transition-state theory on ωB97M(2)//PBE0-D3(BJ) gives the gas-phase reaction Nb(NEtMe)5 + H2O → Nb(NEtMe)4(OH) + HNEtMe (remark: not checked against measurements; the reactants first form a complex; the barrier from the reactants' complex may be much higher) a log10 of the rate per molecule in s⁻¹ under 100 Pa of the co-reactant (200 °C) of 1.8, a log10 of the rate per molecule in s⁻¹ under 100 Pa of the co-reactant (300 °C) of 1.8 and a log10 of the rate per molecule in s⁻¹ under 100 Pa of the co-reactant (400 °C) of 1.9. transition-state theory on HSE06-D3(BJ)//r²SCAN+rVV10 with a CCSD(T) cluster correction predicts that the etch step (*O)SiF3 + FNO(g) → *ONO + SiF4(g) (FNO breaking the last Si-O back bond; once the site has reacted with 1 HF) on amorphous SiO2 with a surface F coverage of 4.1 nm⁻² (reacting Si initially has nearest neighbors F at 1.56, 1.57 and 1.57 Å and O at 1.61 Å and loses its bond to the one at 1.61 Å, 1.45 nm² cell) (remark: r2SCAN+rVV10 missed its lab check on barriers; a lower path may exist; one patch of a glass that a learned potential made; one site of one small amorphous model; the surface is metastable, as it has a lower form) has a log10 of the rate of crossing the barrier in s⁻¹ (from the gas at 1 Torr, per free site, 25 °C) of -5.9, a log10 of the rate of crossing the barrier in s⁻¹ (from the gas at 1 Torr, per free site, 250 °C) of -3.1, a log10 of the rate of crossing the barrier in s⁻¹ (from the gas at 1 Torr, per free site, 600 °C) of -1.5, a log10 of the rate constant of crossing the barrier in s⁻¹ (from the adsorbed state, 25 °C) of 2.0 and a log10 of the rate constant of crossing the barrier in s⁻¹ (from the adsorbed state, 250 °C) of 5.5. r²SCAN+rVV10//rev-vdW-DF2 gives Ru(0001) with adsorbed RuCl(CO)2 (remark: the same calculation in rev-vdW-DF2 missed its lab check) a formation energy (against Ru(s), CH4(g), H2O(g), HCl(g) and H2(g)) of 1.72 eV. RPBE gives the Σ5 (210)[001] symmetric tilt grain boundary in bcc Fe (remark: not checked against measurements) a work of separation of 2.97 J/m². DFT (PBEsol) gives the band of the rock of CH3 bonded to C (mixed with the C-C stretch of CH2 bonded to C and Si; wag of CH2 bonded to C and Si; the highest in wavenumber of 3 such; one mode per cell) at the reacting site after the step Si-H* + Si(nPr)Cl3 → Si-Si(nPr)Cl2* + HCl on H-saturated Si(100)-2×1 (two H per dimer, one on each Si) (1.2 nm² surface cell) (remark: the product may have lower forms) a harmonic wavenumber of 1059 cm-1. PBE0-D3(BJ)/SMD//B3LYP-D4 with 12 explicit outer waters predicts that the formation of [Co(C6H4O2)2]²⁻ from [Co(C6H4O2)(H2O)4] and C6H4O2²⁻ with release of 4 H2O in aqueous solution (ligand, in any protonation state: catecholate) (remark: the same calculation in ωB97M-V/SMD missed its lab check; the method's mean absolute error on like measurements is 2.2 log units) has a log10 of the binding constant at 25 °C of 6.5. r2SCAN meta-GGA predicts that the Al_N substitution in the TiN(001)/amorphous HfO2/TiN(001) sandwich (2.6 Å from the outermost electrode plane at interface 1, site bonded to 5 Ti, 8.6×10¹³ cm⁻²) (remark: one site in one model; the defect moves or rebonds away from this site) has a length of the Al atom's shortest bond, to O of 1.84 Å and a Bader charge of the Al atom of 2.50 e. HSE06 at r²SCAN's lattice predicts that iron replacing gallium adjacent to sulfur replacing nitrogen (Fe_Ga–S_N) in wurtzite gallium mononitride in No. 186 (charge +1, C3v symmetry, local vibrational mode: the highest of 2, mainly a stretch of Fe-S, in a phonon gap) (remark: its lab check passed, but had no case like this) has a harmonic wavenumber of 398 cm-1.